Relaxed structures from a DFT study of interstitial Ag at the Te core of the 30° Shockley partial in CdTe (F-43m)

They can include metastable forms and reference structures, such as a clean host or a free molecule. Learned potentials proposed many of the starting structures, and made any amorphous part.

The defect in the dipole's cell (AgCd288Te288, charge +2, net moment 1 μB), relaxed in r2SCAN:
577
Lattice="24.8616 -22.7179 1.0841 23.4425 22.7179 -1.3517 0 0 18.5481" pbc="T T T"
Cd 33.176 11.856 -0.653
Cd 17.095 11.774 -0.559
Te 17.13 14.63 -0.552
Te 27.881 7.086 -0.456
Cd 22.489 8.005 -0.456
Cd 30.539 8.055 -0.526
Te 22.476 10.847 -0.49
Te 30.516 10.883 -0.544
Cd 25.153 11.799 -0.486
Te 25.174 14.639 -0.455
Cd 19.823 15.56 -0.468
Cd 27.847 15.604 -0.492
Cd 27.954 4.256 -0.365
Te 19.891 18.41 -0.381
Te 27.9 18.442 -0.4
Cd 22.585 19.374 -0.353
Cd 25.524 0.468 -0.155
Te 30.862 -0.505 -0.145
Cd 33.475 0.516 -0.143
Te 20.37 -4.266 0.129
Cd 23.033 -3.318 0.053
Cd 31.098 -3.342 0.097
Te 36.625 -4.197 0.197
Cd 36.603 -7.079 0.313
Te 17.78 -8.058 0.368
Cd 15.076 -3.375 0.365
Cd 12.416 -7.13 0.626
Cd 39.337 -3.38 0.608
Te 12.421 -4.307 0.736
Te 9.734 -8.039 0.753
Cd 7.128 -3.296 0.882
Te 39.6 -0.504 0.92
Te 47.617 -0.501 0.887
Cd 44.964 0.462 0.933
Cd 12.619 0.519 0.977
Te 7.235 -0.456 1.052
Cd 4.586 0.508 1.117
Te 4.857 3.337 1.325
Cd 7.553 4.286 1.347
Cd 39.955 4.368 1.33
Te 7.643 7.127 1.436
Te 39.93 7.171 1.416
Te 13.015 3.296 1.457
Cd 10.341 8.039 1.532
Cd 37.232 0.755 1.564
Te 37.252 3.51 1.64
Cd 34.533 8.118 1.634
Cd 13.069 11.81 1.625
Cd 15.758 4.138 1.722
Te 15.74 7.006 1.706
Te 34.529 10.931 1.655
Te 31.894 7.112 1.789
Cd 18.423 7.969 1.805
Te 18.438 10.824 1.764
Te 26.502 10.863 1.831
Cd 21.121 11.772 1.826
Cd 29.17 11.826 1.779
Te 21.159 14.62 1.85
Te 29.184 14.66 1.818
Te 21.26 3.292 1.914
Cd 31.929 4.291 1.867
Te 23.852 7.076 1.868
Cd 26.523 8.028 1.859
Cd 23.841 15.578 1.868
Cd 26.592 19.4 1.932
Te 29.301 3.293 1.962
Cd 23.931 4.24 1.957
Te 23.912 18.422 1.957
Te 18.879 -0.505 2.199
Te 26.864 -0.492 2.178
Te 34.862 -0.498 2.188
Cd 21.531 0.47 2.158
Cd 29.515 0.468 2.163
Ag 14.977 -0.71 2.323
Te 24.383 -4.26 2.379
Te 32.493 -4.256 2.43
Cd 27.054 -3.325 2.364
Te 21.722 -19.427 2.524
Cd 24.403 -18.447 2.452
Te 24.475 -15.612 2.536
Cd 27.158 -14.656 2.505
Te 27.18 -11.815 2.524
Cd 29.862 -10.878 2.535
Te 29.852 -8.03 2.487
Cd 24.462 -7.096 2.483
Cd 32.537 -7.115 2.54
Cd 35.184 -3.364 2.478
Cd 19.034 -3.338 2.454
Cd 19.178 -14.633 2.632
Te 35.239 -11.825 2.605
Cd 21.829 -10.868 2.575
Te 21.789 -8.037 2.551
Te 37.95 -8.039 2.646
Te 19.152 -11.814 2.682
Cd 16.44 -7.151 2.7
Te 16.395 -4.326 2.687
Cd 40.649 -7.15 2.848
Cd 13.774 -10.886 2.858
Te 13.764 -8.068 2.923
Te 40.706 -4.285 2.926
Cd 43.421 -3.368 3.023
Cd 8.41 -7.088 3.083
Cd 11.133 -3.312 3.075
Te 8.454 -4.256 3.181
Te 11.231 -0.473 3.244
Te 43.604 -0.52 3.236
Cd 40.991 0.51 3.247
Cd 8.592 0.511 3.352
Te 3.321 -0.478 3.455
Cd 0.657 0.475 3.484
Te 41.188 3.314 3.633
Te 8.918 3.332 3.655
Cd 38.589 8.101 3.748
Cd 11.642 4.227 3.779
Te 11.69 7.075 3.851
Te 35.899 7.206 3.942
Cd 35.854 4.41 3.972
Cd 14.393 7.975 4.012
Te 14.407 10.839 3.954
Cd 33.17 11.844 3.984
Te 17.191 3.265 4.087
Te 19.805 7.064 4.135
Cd 30.533 8.049 4.11
Te 22.477 10.847 4.147
Te 30.51 10.877 4.093
Cd 17.095 11.77 4.078
Te 17.129 14.627 4.084
Cd 27.856 15.607 4.145
Te 33.28 3.32 4.193
Cd 19.873 4.226 4.21
Te 27.875 7.082 4.179
Cd 22.488 8.005 4.181
Cd 25.154 11.801 4.151
Te 25.181 14.641 4.182
Cd 19.822 15.557 4.169
Te 27.922 18.446 4.237
Te 25.29 3.292 4.288
Cd 27.946 4.251 4.272
Te 19.89 18.407 4.255
Cd 22.585 19.368 4.281
Te 22.857 -0.487 4.497
Te 30.867 -0.504 4.497
Cd 17.615 0.491 4.533
Cd 25.514 0.466 4.485
Cd 33.48 0.515 4.497
Cd 28.408 -18.441 4.744
Te 28.421 -4.261 4.693
Cd 23.035 -3.318 4.696
Cd 31.1 -3.342 4.734
Te 25.721 -19.408 4.764
Te 28.492 -15.602 4.821
Cd 25.834 -10.876 4.841
Te 25.81 -8.037 4.804
Cd 28.487 -7.104 4.798
Te 20.374 -4.274 4.779
Te 36.622 -4.202 4.832
Cd 20.432 -18.444 4.85
Te 20.474 -15.617 4.943
Cd 23.152 -14.656 4.858
Cd 31.182 -14.661 4.85
Te 23.156 -11.821 4.891
Te 31.214 -11.813 4.856
Cd 33.908 -10.895 4.931
Te 33.915 -8.032 4.867
Cd 20.443 -7.106 4.875
Cd 36.599 -7.085 4.949
Cd 17.808 -10.891 5.011
Te 17.78 -8.069 5.02
Te 15.075 -0.666 4.969
Cd 15.094 -3.476 5.083
Te 15.123 -11.803 5.168
Cd 39.334 -3.384 5.244
Cd 12.413 -7.16 5.257
Te 9.728 -8.052 5.391
Te 12.418 -4.342 5.356
Cd 7.154 -3.299 5.521
Te 47.604 -0.505 5.513
Te 39.598 -0.507 5.557
Cd 12.551 0.462 5.598
Cd 44.953 0.463 5.564
Te 7.375 -0.463 5.725
Cd 4.697 0.49 5.77
Te 4.899 3.326 5.967
Cd 7.605 4.257 5.997
Cd 39.954 4.368 5.968
Te 13.023 3.246 6.087
Te 7.665 7.101 6.081
Te 39.929 7.171 6.055
Cd 37.234 0.756 6.203
Cd 10.378 7.979 6.205
Te 37.251 3.51 6.278
Te 15.736 6.998 6.342
Cd 34.531 8.113 6.271
Te 34.526 10.926 6.293
Cd 13.065 11.804 6.261
Cd 15.751 4.126 6.37
Te 31.89 7.109 6.425
Cd 18.417 7.963 6.445
Te 18.437 10.819 6.401
Cd 29.169 11.824 6.417
Cd 31.927 4.288 6.504
Te 23.85 7.074 6.504
Cd 26.522 8.025 6.496
Te 26.5 10.861 6.468
Cd 21.12 11.767 6.464
Te 21.158 14.616 6.486
Te 29.184 14.658 6.457
Cd 23.841 15.574 6.504
Te 21.25 3.291 6.552
Te 29.298 3.291 6.597
Cd 23.923 4.239 6.594
Te 23.912 18.418 6.591
Cd 26.593 19.392 6.563
Te 26.86 -0.492 6.817
Te 34.865 -0.5 6.827
Cd 21.546 0.474 6.824
Cd 29.511 0.467 6.801
Te 18.902 -0.51 6.871
Te 24.387 -4.262 7.018
Cd 27.057 -3.324 7.003
Cd 24.402 -18.449 7.086
Cd 27.152 -14.656 7.136
Te 29.852 -8.03 7.121
Cd 24.462 -7.098 7.122
Te 32.494 -4.256 7.066
Cd 35.187 -3.366 7.115
Cd 19.03 -3.342 7.099
Te 21.722 -19.428 7.159
Te 24.472 -15.614 7.17
Te 27.177 -11.815 7.158
Cd 21.826 -10.869 7.215
Cd 29.859 -10.877 7.165
Te 21.789 -8.038 7.194
Cd 32.537 -7.114 7.171
Cd 19.177 -14.635 7.272
Te 35.248 -11.872 7.251
Te 19.151 -11.816 7.325
Te 37.947 -8.045 7.281
Cd 16.442 -7.186 7.366
Te 16.417 -4.373 7.393
Cd 13.768 -10.883 7.5
Cd 40.646 -7.153 7.483
Te 13.753 -8.067 7.573
Te 40.703 -4.288 7.562
Cd 8.412 -7.094 7.724
Cd 43.418 -3.369 7.657
Cd 11.14 -3.317 7.685
Te 8.461 -4.264 7.825
Te 43.601 -0.521 7.871
Cd 40.988 0.509 7.883
Te 3.306 -0.483 8.046
Te 11.438 -0.529 7.967
Cd 0.646 0.478 8.097
Cd 8.742 0.482 8.07
Te 8.974 3.306 8.316
Te 41.187 3.312 8.27
Cd 38.586 8.101 8.387
Cd 11.736 4.076 8.486
Te 11.72 6.969 8.517
Cd 35.853 4.41 8.61
Te 35.898 7.206 8.581
Cd 14.388 7.97 8.649
Te 14.405 10.833 8.589
Cd 33.168 11.838 8.622
Te 17.152 3.254 8.74
Cd 30.532 8.046 8.747
Te 30.507 10.873 8.731
Cd 17.092 11.768 8.712
Te 17.127 14.626 8.719
Te 33.279 3.32 8.829
Cd 19.845 4.197 8.849
Te 19.799 7.044 8.769
Te 27.874 7.081 8.816
Cd 22.48 7.993 8.818
Te 22.474 10.837 8.784
Cd 25.15 11.793 8.789
Te 25.176 14.634 8.819
Cd 19.82 15.557 8.803
Cd 27.85 15.6 8.782
Te 25.288 3.293 8.923
Cd 27.945 4.251 8.908
Te 19.889 18.407 8.889
Te 27.909 18.438 8.873
Cd 22.583 19.37 8.913
Te 14.698 -0.624 9.098
Te 22.866 -0.493 9.149
Te 30.868 -0.505 9.133
Cd 17.373 0.431 9.063
Cd 25.521 0.469 9.131
Cd 33.48 0.515 9.134
Te 28.424 -4.262 9.33
Cd 23.041 -3.325 9.336
Te 25.724 -19.408 9.396
Cd 28.413 -18.443 9.366
Te 28.488 -15.603 9.448
Te 25.813 -8.038 9.441
Cd 28.489 -7.105 9.434
Te 20.381 -4.271 9.423
Cd 31.102 -3.342 9.371
Cd 20.431 -18.447 9.486
Cd 23.152 -14.658 9.494
Cd 31.175 -14.655 9.468
Te 23.158 -11.824 9.528
Te 31.212 -11.808 9.484
Cd 25.835 -10.876 9.477
Cd 33.905 -10.886 9.548
Te 33.915 -8.026 9.497
Cd 20.445 -7.102 9.518
Te 36.623 -4.203 9.47
Te 20.474 -15.62 9.581
Cd 36.601 -7.086 9.585
Cd 17.811 -10.901 9.661
Te 17.789 -8.081 9.682
Cd 14.991 -3.368 9.666
Te 15.122 -11.803 9.808
Cd 12.4 -7.145 9.907
Cd 39.335 -3.384 9.881
Te 9.722 -8.06 10.033
Te 12.357 -4.332 10.029
Te 47.607 -0.503 10.138
Cd 7.142 -3.313 10.159
Te 39.598 -0.508 10.195
Cd 44.955 0.461 10.197
Te 7.289 -0.47 10.304
Cd 4.632 0.504 10.362
Te 4.889 3.332 10.597
Cd 7.592 4.274 10.615
Cd 39.953 4.367 10.604
Te 7.657 7.117 10.698
Te 39.929 7.17 10.692
Cd 37.234 0.755 10.84
Cd 10.365 8.01 10.787
Te 13.119 3.192 10.87
Te 37.25 3.51 10.915
Cd 34.533 8.118 10.91
Te 34.529 10.931 10.932
Cd 13.069 11.806 10.897
Cd 15.772 4.206 11.04
Te 15.762 7.055 10.987
Te 18.446 10.839 11.038
Cd 31.929 4.291 11.141
Te 23.845 7.066 11.142
Te 31.893 7.112 11.063
Cd 18.449 7.989 11.081
Cd 26.516 8.019 11.134
Te 26.496 10.855 11.106
Cd 21.129 11.779 11.099
Cd 29.165 11.818 11.056
Te 21.16 14.626 11.122
Te 29.175 14.651 11.096
Cd 23.842 15.58 11.139
Te 21.239 3.288 11.187
Te 29.3 3.293 11.233
Cd 23.916 4.228 11.229
Te 23.907 18.423 11.226
Cd 26.586 19.401 11.198
Te 18.759 -0.493 11.419
Cd 13.603 0.378 11.439
Cd 21.432 0.457 11.405
Cd 29.519 0.47 11.439
Te 26.87 -0.494 11.454
Te 34.865 -0.499 11.464
Cd 27.061 -3.327 11.641
Cd 24.402 -18.449 11.717
Te 24.393 -4.264 11.659
Te 32.496 -4.255 11.703
Cd 19.004 -3.314 11.715
Te 21.721 -19.429 11.794
Te 24.473 -15.614 11.805
Cd 27.154 -14.656 11.767
Te 27.178 -11.816 11.793
Cd 29.86 -10.876 11.798
Te 21.797 -8.042 11.83
Te 29.853 -8.029 11.757
Cd 24.468 -7.099 11.76
Cd 32.538 -7.113 11.805
Cd 35.188 -3.365 11.752
Cd 19.179 -14.644 11.911
Te 35.245 -11.848 11.87
Cd 21.831 -10.872 11.852
Te 37.949 -8.043 11.918
Te 19.159 -11.826 11.967
Cd 16.42 -7.121 11.981
Te 16.366 -4.297 11.952
Cd 13.772 -10.876 12.139
Cd 40.649 -7.151 12.12
Te 13.753 -8.057 12.211
Te 40.705 -4.286 12.199
Cd 43.42 -3.368 12.293
Cd 8.401 -7.101 12.362
Cd 11.092 -3.288 12.377
Te 8.43 -4.273 12.471
Te 43.605 -0.52 12.506
Cd 40.991 0.508 12.519
Te 11.153 -0.473 12.621
Cd 8.547 0.573 12.629
Te 3.296 -0.475 12.674
Cd 0.637 0.476 12.73
Te 41.188 3.312 12.906
Te 8.939 3.371 12.945
Cd 38.59 8.103 13.024
Cd 11.692 4.241 13.082
Te 11.696 7.088 13.133
Cd 35.855 4.412 13.248
Te 35.901 7.208 13.218
Te 14.409 10.85 13.232
Cd 14.397 7.988 13.297
Cd 33.176 11.856 13.259
Te 17.213 3.296 13.382
Te 19.816 7.078 13.414
Cd 30.535 8.052 13.384
Te 22.479 10.852 13.421
Te 30.516 10.881 13.368
Cd 17.098 11.776 13.353
Cd 25.156 11.802 13.426
Te 17.13 14.633 13.358
Cd 19.823 15.561 13.442
Cd 27.847 15.607 13.419
Te 33.281 3.321 13.467
Cd 19.891 4.242 13.5
Cd 27.946 4.251 13.543
Te 27.877 7.082 13.452
Cd 22.499 8.012 13.458
Te 25.174 14.641 13.456
Te 19.889 18.41 13.528
Te 27.895 18.445 13.512
Te 25.288 3.293 13.558
Cd 22.583 19.372 13.551
Te 22.828 -0.486 13.726
Cd 25.491 0.465 13.741
Te 30.87 -0.504 13.772
Cd 17.557 0.499 13.798
Cd 33.483 0.517 13.773
Te 14.925 -0.492 13.871
Te 25.716 -19.408 14.03
Cd 28.401 -18.437 13.997
Te 20.363 -4.264 14.03
Te 28.426 -4.262 13.97
Cd 23.025 -3.313 13.96
Cd 31.103 -3.341 14.008
Cd 20.433 -18.449 14.123
Te 28.488 -15.597 14.082
Cd 23.155 -14.658 14.131
Cd 31.176 -14.651 14.097
Te 31.212 -11.805 14.118
Cd 25.839 -10.877 14.114
Te 25.816 -8.038 14.08
Te 33.916 -8.021 14.132
Cd 20.442 -7.096 14.141
Cd 28.493 -7.105 14.072
Te 36.626 -4.199 14.107
Te 20.478 -15.622 14.221
Te 23.162 -11.824 14.166
Cd 33.904 -10.882 14.178
Cd 36.603 -7.082 14.221
Cd 17.808 -10.883 14.284
Te 17.781 -8.061 14.282
Cd 15.031 -3.293 14.263
Te 15.125 -11.8 14.443
Cd 12.415 -7.112 14.542
Cd 39.338 -3.382 14.519
Te 9.737 -8.04 14.669
Te 12.405 -4.289 14.66
Cd 7.121 -3.289 14.791
Te 39.604 -0.506 14.834
Te 47.606 -0.501 14.778
Cd 44.954 0.461 14.835
Te 7.241 -0.448 14.936
Cd 12.485 0.436 15.033
Cd 4.591 0.508 15.014
Te 4.861 3.338 15.234
Cd 7.557 4.296 15.248
Cd 39.957 4.368 15.241
Te 7.643 7.136 15.342
Te 39.933 7.17 15.327
Te 13.005 3.246 15.416
Cd 10.342 8.046 15.436
Cd 37.239 0.756 15.479
Cd 34.533 8.12 15.546
Cd 13.069 11.817 15.537
Te 37.253 3.511 15.552
Te 15.735 6.995 15.624
Te 34.531 10.934 15.568
Cd 15.74 4.117 15.655
Te 31.893 7.113 15.699
Cd 18.415 7.965 15.72
Te 18.435 10.821 15.677
Te 26.503 10.863 15.743
Cd 21.119 11.769 15.737
Cd 29.171 11.824 15.691
Te 29.178 14.657 15.73
Te 21.27 3.297 15.831
Cd 31.928 4.291 15.777
Te 23.858 7.079 15.782
Cd 26.529 8.028 15.771
Te 21.155 14.618 15.761
Cd 23.836 15.577 15.779
Cd 26.577 19.398 15.841
Te 29.299 3.293 15.869
Cd 23.939 4.244 15.871
Te 23.9 18.42 15.867
Te 18.897 -0.497 16.102
Te 26.85 -0.49 16.074
Te 34.868 -0.497 16.102
Cd 21.541 0.472 16.06
Cd 29.503 0.467 16.069
Te 24.38 -4.258 16.284
Te 32.496 -4.253 16.341
Cd 19.024 -3.328 16.35
Cd 27.051 -3.322 16.274
Te 21.72 -19.429 16.433
Cd 24.399 -18.447 16.354
Te 24.475 -15.613 16.443
Cd 27.156 -14.654 16.405
Te 27.181 -11.814 16.432
Cd 29.863 -10.876 16.436
Te 29.855 -8.029 16.396
Cd 24.463 -7.095 16.393
Cd 32.539 -7.111 16.442
Cd 35.189 -3.364 16.389
Cd 19.18 -14.633 16.546
Te 35.239 -11.819 16.513
Cd 21.83 -10.865 16.487
Te 21.789 -8.034 16.459
Te 19.155 -11.813 16.594
Te 37.95 -8.033 16.557
Cd 16.435 -7.127 16.6
Te 16.384 -4.308 16.553
Cd 13.772 -10.872 16.771
Te 13.762 -8.053 16.84
Cd 40.651 -7.147 16.758
Te 40.708 -4.282 16.837
Cd 43.423 -3.365 16.934
Cd 8.401 -7.092 16.993
Cd 11.103 -3.32 17.001
Te 8.428 -4.261 17.096
Te 43.612 -0.518 17.15
Cd 40.997 0.51 17.16
Te 3.28 -0.477 17.332
Te 11.122 -0.489 17.287
Cd 8.508 0.543 17.273
Cd 0.624 0.478 17.378
Te 41.19 3.314 17.544
Te 8.895 3.352 17.573
Cd 11.624 4.246 17.682
Cd 38.59 8.101 17.657
Te 11.681 7.092 17.763
Cd 35.854 4.411 17.883
Te 35.9 7.208 17.853
Cd 14.39 7.979 17.923
Te 14.407 10.843 17.865
Te 17.198 3.255 18.005
Te 19.807 7.063 18.045
Te 33.279 3.321 18.103
Cd 19.876 4.224 18.125
Te 14.947 -0.624 18.212
Te 25.299 3.295 18.2
Te 22.868 -0.487 18.397
Cd 17.542 0.454 18.413
Cd 28.39 -18.431 18.64
Te 28.419 -4.261 18.602
Te 25.707 -19.406 18.67
Te 28.483 -15.593 18.725
Cd 31.169 -14.645 18.747
Te 25.811 -8.036 18.714
Cd 28.49 -7.105 18.709
Cd 20.435 -18.445 18.761
Cd 23.158 -14.656 18.769
Te 23.16 -11.821 18.801
Te 31.211 -11.799 18.763
Cd 25.839 -10.876 18.752
Cd 33.9 -10.871 18.827
Te 33.914 -8.012 18.774
Cd 20.444 -7.098 18.781
Te 20.478 -15.617 18.855
Cd 17.809 -10.881 18.919
Te 15.126 -11.802 19.074
